Task: estimate the r²SCAN ΔSCF on r²SCAN+rVV10 geometries result for a C atom (in C4F6; bonded to 2 C and F) of reacted hexafluorobutadiene (turned into C5H3F6 (with CH3 from the slab, on Si)) on α-cristobalite SiO$_2$(101) surface with 2.4 OSi(CH3)3 and 2.4 OH groups per nm² (adsorption density 0.61 nm⁻²) (remark: its lab check passed, but had no case like this; one of several forms of this termination; other products may be lower).
Answer: binding energy E$_b$ of the carbon 1s level with respect to the vacuum level of the surface without adsorbates (calibrated to one measured line) 292.36 eV

Task: estimate the PBEsol ΔSCF on r²SCAN+rVV10 geometries result for a C atom (in C4H9S; bonded to 2 H and 2 C; the higher in binding energy of 2 such) of reacted BuSH (split into C4H9S (on Mo) and H (on Mo)) on bare Mo(110) (coverage 0.89 per nm²) (remark: its lab check passed, but had no case like this; other products may be lower).
Answer: C 1s core-level binding energy (CLBE, Fermi-level reference, aligned to one measured peak) 285.00 eV

Task: estimate the HSE06 ΔSCF on r²SCAN+rVV10 geometries result for a C atom (bonded to O and Mo; one of 6 alike) of intact adsorbed Mo(CO)6 on surface-fluorinated (-111)-oriented monoclinic HfO$_2$ (fluorine areal density 18.3 nm⁻²) (adsorption density 0.76 nm⁻²) (remark: its lab check passed, but had no case like this; the surface is metastable, as it has a lower form; a bond of the surface opens).
Answer: binding energy E$_b$ of the carbon 1s level with respect to the vacuum level of the surface without adsorbates (calibrated to one measured line) 293.67 eV

Q: What does r²SCAN ΔSCF on r²SCAN+rVV10 geometries give for a C atom (bonded to 3 H and Si; one of 2 alike) of intact adsorbed SiMe2(NMe2)2 on Ir(111), with a quarter layer of O in fcc hollows (2×2) (coverage 0.98 per nm²) (remark: its lab check passed, but had no case like this)?
A: The C 1s core-level binding energy (CLBE, Fermi-level reference, aligned to one measured peak) is 284.18 eV.

Q: What does PBEsol ΔSCF on r²SCAN+rVV10 geometries give for a C atom (in C2H5Zn; bonded to 3 H and C) of reacted ZnEt2 (split into C2H5Zn (on O) and C2H5 (on Al)) on non-crystalline Al$_2$O$_3$ carrying 7.2 OH per nm² of surface (adsorption density 0.45 nm⁻²) (remark: its lab check passed, but had no case like this; one small patch, and a learned potential made the glass; the surface is metastable, as it has a lower form; other products may be lower)?
A: The binding energy E$_b$ of the carbon 1s level with respect to the vacuum level of the surface without adsorbates (calibrated to one measured line) is 289.53 eV.

Task: estimate the RPBE ΔSCF on r²SCAN+rVV10 geometries result for a C atom (in C3H9Si; bonded to 3 H and Si, and to Ru of the surface; one of 2 alike) of reacted SiMe3Cl (split into C3H9Si (on Ru) and Cl (on Ru)) on adsorbate-free Ru(0001) (adsorption density 0.99 nm⁻²) (remark: its lab check passed, but had no case like this; other products may be lower).
Answer: C 1s core-level binding energy (CLBE, Fermi-level reference, aligned to one measured peak) 283.64 eV

Task: estimate the PBEsol ΔSCF on r²SCAN+rVV10 geometries result for a C atom (in C5H3F6O2; bonded to H and 2 C) of reacted hexafluoroacetylacetone (enol) (turned into C5H3F6O2 (with H from the slab, on Si)) on Si(100)-(2×1):H with H–Si–Si–H dimers (adsorption density 0.85 nm⁻²) (remark: its lab check passed, but had no case like this; other products may be lower).
Answer: binding energy E$_b$ of the carbon 1s level with respect to the vacuum level of the surface without adsorbates (calibrated to one measured line) 289.47 eV